Formula, Symmetry, Functional, Remark, Formation energy [eV per atom], lab value
Sb2Te3, R-3m, r2SCAN+D4, doubtful: it includes the strain energy of another functional's geometry, -0.12, "formation enthalpy = -56.5 kJ/mol (rhombohedral, 298 K)"